Computed values

[DFT (r2SCAN)] BaEu2SiO5 (I4/mcm): direction-averaged CLTE at 300 K (full QHA with r2SCAN) = 17.2 ×10⁻⁶ K⁻¹, percentage of the positive CTE contribution offset by negative-Grüneisen modes at 300 K (r2SCAN) = 0.0 %
[r2SCAN+rVV10] rocksalt YbTe: direction-averaged CLTE at 300 K (full QHA with r2SCAN) = 15.4 ×10⁻⁶ K⁻¹, magnitude of negative relative to positive mode contributions to the thermal expansion coefficient at 300 K (r2SCAN) = 0.0 %
[r2SCAN+rVV10, fully quasi-harmonic] Na2CdSiSe4 (I-42m): direction-averaged CLTE at 300 K (full QHA with r2SCAN) = 33.9 ×10⁻⁶ K⁻¹
[DFT (r2SCAN)] La2MgNi2 (P4/mbm): direction-averaged CLTE at 300 K (full QHA with r2SCAN) = 17.6 ×10⁻⁶ K⁻¹, percentage of the positive CTE contribution offset by negative-Grüneisen modes at 300 K (r2SCAN) = 0.0 %
[r2SCAN+rVV10, fully quasi-harmonic] Na2ZnSnS4 (I-42m): direction-averaged CLTE at 300 K (full QHA with r2SCAN) = 38.1 ×10⁻⁶ K⁻¹
[DFT (r2SCAN)] L12 LaSn3 (Pm-3m): direction-averaged CLTE at 300 K (full QHA with r2SCAN) = 23.5 ×10⁻⁶ K⁻¹, percentage of the positive CTE contribution offset by negative-Grüneisen modes at 300 K (r2SCAN) = 0.0 %, r2SCAN thermal pressure coefficient in the high-temperature limit = 3.46 MPa/K; vs experimental value: linear thermal expansion coefficient 18.8 10⁻⁶/K (293 K)
[r2SCAN, fully quasi-harmonic] TcSb (P63/mmc): direction-averaged CLTE at 300 K (full QHA with r2SCAN) = 8.1 ×10⁻⁶ K⁻¹